WC run on MnI2 (manganese(II) iodide), 2D form, on the lattice of CrI2 finished: net magnetization = 1.7 μ_B/atom
DFT (PBEsol) run on Ti6VSiC4 [P-6m2] finished: net magnetization = 0.0 μ_B/atom